Calculated properties

ScNi₄Au (F4̄3m) / DFT (LDA) / DOS near E_F (about ±0.2 eV): 1.021 states/eV per atom
ordered Zn₀.₅Cd₀.₅SnO₃ (R3) / MACE-MPA-0 (machine-learned potential) / bulk modulus: 161 GPa
ilmenite-type NaNbO3 (R-3), +2% biaxial strain in the (0001) plane, other dimensions held / DFT (r2SCAN) / static k value: 15.2 [experiment: unstrained NaNbO3 (perovskite, Pbcm): static permittivity = 350]
MoAu₃ (R3̄m), lattice parameters set to MoPd₃ values / hybrid DFT (HSE06) / lowest Γ-point phonon frequency excluding acoustic modes (imaginary reported as negative): 62.75 1/cm
ordered In₀.₄Ga₀.₆As₀.₈Sb₀.₂ (I4̄m2) / DFT (r2SCAN) / unit cell dimension a: 4.187 Å / c: 29.84 Å / ρ_calc: 5.462 g/cc / average nearest-neighbor distance: 2.547 Å
Be₂Ru (P6₃/mmc) / optPBE-vdW / DOS near E_F (about ±0.4 eV): 0.650 states/eV per atom
cubic diamond (C), under +1.12% shear between [001] and [110] / DFT (PBEsol) / strain-induced change in total energy: 1.261 meV per atom / shear stress: 6.409 GPa
ordered KCaI₂.₅Br₀.₅ (Amm2) / hybrid DFT (HSE06) / theoretical E_g: 4.73 eV